Computed values

With r2SCAN with a full core hole, we obtain for an O atom (neighbours Zn at 1.98 Å (which has 4 O), In at 2.20 Å (6 O), In at 2.26 Å (5 O), Zn at 2.27 Å (5 O)) in amorphous oxide of In and Zn in the atomic ratio 2:1 (pristine structure from quench run 4, 1 eV line broadening, absolute energy scale set by the measured peak of ZnO) (remark: not checked against measurements; a learned potential made the glass) a σ$_{peak}$ (O K-edge absorption, 1st of 3 peaks) of 1.19 Mb, a maximum cross-section σ$_{max}$ of O K-edge absorption peak 2 of 3 of 0.76 Mb and a photoabsorption cross-section σ at the 3rd of 3 O K-edge peaks of 0.34 Mb.
Calculations on an O atom (neighbours Ga at 1.93 Å (which has 3 O), Zn at 2.06 Å (5 O), In at 2.11 Å (6 O), In at 2.30 Å (6 O); 3.07 Å from the defect) at an O vacancy (charge 0; the missing O was bonded to 1 In, 1 Ga and 1 Zn; nearest metals Ga at 1.7 Å, Zn at 1.9 Å, In at 2.4 Å, Zn at 3.0 Å and Zn at 3.5 Å) in amorphous phase of In-Ga-Zn-O with 4:2:3 cation stoichiometry (convolved with a 1 eV broadening function, energies calibrated on the observed peak of ZnO) with r2SCAN with half a core hole (remark: not checked against measurements; a learned potential made the glass) yield a σ$_{peak}$ (O K-edge absorption, 1st of 2 peaks) of 1.05 Mb and a maximum cross-section σ$_{max}$ of O K-edge absorption peak 2 of 2 of 1.03 Mb.
With LAK with a full core hole on r2SCAN geometries, we obtain for an O atom (neighbours Ga at 1.91 Å (which has 5 O), Ga at 1.92 Å (4 O), Ga at 1.96 Å (4 O); 2.16 Å from the defect) at an O vacancy (charge +2; the missing O was bonded to 3 Ga; nearest metals Ga at 1.9 Å, Ga at 2.4 Å, Ga at 2.7 Å, Ga at 3.0 Å and Ga at 3.2 Å) in amorphous Ga2O3 (1 eV broadening, energy scale calibrated to ZnO's measured peak) (remark: not checked against measurements; a learned potential made the glass) a σ$_{peak}$ (O K-edge absorption, 1st of 3 peaks) of 1.39 Mb, a maximum cross-section σ$_{max}$ of O K-edge absorption peak 2 of 3 of 0.85 Mb and a photoabsorption cross-section σ at the 3rd of 3 O K-edge peaks of 0.45 Mb.
Calculations on an O atom (neighbours Ga at 1.90 Å (which has 3 O), In at 2.10 Å (6 O), In at 2.17 Å (6 O); 2.13 Å from the defect) at an O vacancy (charge 0; the missing O was bonded to 1 In and 2 Ga; nearest metals Ga at 1.5 Å, Ga at 1.7 Å, In at 2.3 Å, In at 3.5 Å and In at 3.6 Å) in amorphous oxide of In and Ga in the atomic ratio 1:1 (convolved with a 1 eV broadening function, energies calibrated on the observed peak of ZnO) with r2SCAN with a full core hole (remark: not checked against measurements; a learned potential made the glass) yield a σ$_{peak}$ (O K-edge absorption, 1st of 4 peaks) of 0.78 Mb, a maximum cross-section σ$_{max}$ of O K-edge absorption peak 2 of 4 of 0.73 Mb, a photoabsorption cross-section σ at the 3rd of 4 O K-edge peaks of 0.81 Mb and a maximum cross-section of the 4th of 4 peaks in the O K-edge absorption spectrum of 0.34 Mb.
With r2SCAN with half a core hole, we obtain for an O atom (neighbours In at 2.06 Å (which has 6 O), In at 2.06 Å (5 O), In at 2.20 Å (6 O)) in amorphous phase of In-Ga-Zn-O with 4:1:1 cation stoichiometry (pristine structure from quench run 5, 1 eV line broadening, absolute energy scale set by the measured peak of ZnO) (remark: not checked against measurements; a learned potential made the glass) a σ$_{peak}$ (O K-edge absorption, 1st of 2 peaks) of 1.11 Mb and a maximum cross-section σ$_{max}$ of O K-edge absorption peak 2 of 2 of 1.00 Mb.
With r2SCAN with a full core hole, we obtain for an O atom (neighbours Ga at 1.86 Å (which has 5 O), Ga at 1.87 Å (6 O), In at 2.15 Å (6 O)) in amorphous oxide of In and Ga in the atomic ratio 2:1 (pristine structure from quench run 4, 1 eV line broadening, absolute energy scale set by the measured peak of ZnO) (remark: not checked against measurements; a learned potential made the glass) a σ$_{peak}$ (O K-edge absorption, 1st of 2 peaks) of 1.00 Mb and a maximum cross-section σ$_{max}$ of O K-edge absorption peak 2 of 2 of 0.88 Mb.
Calculations on an O atom (neighbours Ga at 1.81 Å (which has 4 O), In at 2.15 Å (6 O), In at 2.15 Å (6 O)) in amorphous oxide of In and Ga in the atomic ratio 1:5 (pristine structure from quench run 5, 1 eV line broadening, absolute energy scale set by the measured peak of ZnO) with r2SCAN with half a core hole (remark: not checked against measurements; a learned potential made the glass) yield a σ$_{peak}$ (O K-edge absorption, 1st of 3 peaks) of 1.01 Mb, a maximum cross-section σ$_{max}$ of O K-edge absorption peak 2 of 3 of 0.95 Mb and a photoabsorption cross-section σ at the 3rd of 3 O K-edge peaks of 1.15 Mb.
With r2SCAN with a full core hole, we obtain for an O atom (neighbours Ga at 1.85 Å (which has 4 O), Ga at 1.92 Å (4 O), Ga at 1.96 Å (5 O); 2.21 Å from the defect) at an O vacancy (charge +2; the missing O was bonded to 3 Ga; nearest metals Ga at 2.0 Å, Ga at 2.2 Å, Ga at 2.4 Å, Zn at 3.1 Å and Ga at 3.1 Å) in amorphous oxide of Ga and Zn in the atomic ratio 2:1 (convolved with a 1 eV broadening function, energies calibrated on the observed peak of ZnO) (remark: not checked against measurements; a learned potential made the glass) a σ$_{peak}$ (O K-edge absorption, 1st of 3 peaks) of 1.48 Mb, a maximum cross-section σ$_{max}$ of O K-edge absorption peak 2 of 3 of 0.67 Mb and a photoabsorption cross-section σ at the 3rd of 3 O K-edge peaks of 0.41 Mb.
With LAK with a full core hole on r2SCAN geometries, we obtain for an O atom (neighbours Zn at 1.86 Å (which has 4 O), Zn at 1.99 Å (4 O), Zn at 2.01 Å (4 O), Zn at 2.18 Å (5 O)) in amorphous phase of In-Ga-Zn-O with 1:1:2 cation stoichiometry (pristine structure from quench run 6, 1 eV line broadening, absolute energy scale set by the measured peak of ZnO) (remark: not checked against measurements; a learned potential made the glass) a σ$_{peak}$ (O K-edge absorption, 1st of 3 peaks) of 1.04 Mb, a maximum cross-section σ$_{max}$ of O K-edge absorption peak 2 of 3 of 0.57 Mb and a photoabsorption cross-section σ at the 3rd of 3 O K-edge peaks of 0.48 Mb.
With r2SCAN with half a core hole, we obtain for the mean spectrum of 8 random O atoms in amorphous phase of In-Ga-Zn-O with 3:1:2 cation stoichiometry (pristine structure from quench run 5, 1 eV line broadening, absolute energy scale set by the measured peak of ZnO) (remark: not checked against measurements; a learned potential made the glass) a σ$_{peak}$ (O K-edge absorption, 1st of 2 peaks) of 0.96 Mb and a maximum cross-section σ$_{max}$ of O K-edge absorption peak 2 of 2 of 0.98 Mb.
With r2SCAN with a full core hole, we obtain for an O atom (neighbours Ga at 1.83 Å (which has 4 O), Zn at 1.92 Å (3 O), Zn at 2.04 Å (4 O)) in low-density amorphous InGaZnO$_4$ (5.24 g/cm³) (pristine structure from quench run 6, 1 eV line broadening, absolute energy scale set by the measured peak of ZnO) (remark: not checked against measurements; a learned potential made the glass) a σ$_{peak}$ (O K-edge absorption, 1st of 3 peaks) of 1.29 Mb, a maximum cross-section σ$_{max}$ of O K-edge absorption peak 2 of 3 of 0.56 Mb and a photoabsorption cross-section σ at the 3rd of 3 O K-edge peaks of 0.48 Mb.
Calculations on an O atom (neighbours Ga at 1.81 Å (which has 4 O), In at 2.09 Å (5 O), In at 2.13 Å (6 O)) in amorphous oxide of In and Ga in the atomic ratio 3:1 (pristine structure from quench run 5, 1 eV line broadening, absolute energy scale set by the measured peak of ZnO) with LAK with a full core hole on r2SCAN geometries (remark: not checked against measurements; a learned potential made the glass) yield a σ$_{peak}$ (O K-edge absorption, 1st of 3 peaks) of 0.89 Mb, a maximum cross-section σ$_{max}$ of O K-edge absorption peak 2 of 3 of 1.01 Mb and a photoabsorption cross-section σ at the 3rd of 3 O K-edge peaks of 0.53 Mb.